Computed values

According to revPBE+D3(BJ), AgGaO₂ in R3m has a computed minimum vertical band gap of 1.242 eV. As measured, AgGaO2 (β, Pna21) has a band gap of 2.1 eV.

According to DFT (PBE), ordered CsBr₀.₅I₀.₅ in P4/mmm (remark: without LO-TO splitting) has a highest-frequency Γ mode without LO–TO splitting of 73 1/cm.

At the DFT-LDA level, MgZn₂O₃ in Cm (ε_[100] = +0.8%, uniaxial) shows a harmonic average of the effective mass of holes over crystal directions of 0.672 mₑ.

According to PBE+U, Fe₃NiO₆ in Pc has a formation enthalpy of -1.50 eV per atom.

According to DFT (PBE), 2H-ZnS has a wavenumber of the lowest-lying optical phonon at the Brillouin zone centre (negative if imaginary) of 67.37 1/cm and a ⟨ε_∞⟩ of 5.845. As measured, ZnS (phase not stated) has an electronic permittivity of 5.13 (single crystal, square of refractive index extrapolated to long wavelength, prism refraction).

At the HSE06 hybrid DFT level, a sheet of MoTe2 (+4% biaxial strain in its plane) shows a computed minimum vertical band gap of 1.417 eV.

According to PET-OMat-S (machine-learned potential), CaY₂SnS₆ in P6̄m2 has a B_0 of 56 GPa.

At the PBE+D3(BJ) level, MgCd2HgTe4 in Pm (-2.25% uniaxial strain along [010], other dimensions held) shows a computed bandgap energy of 0.84 eV.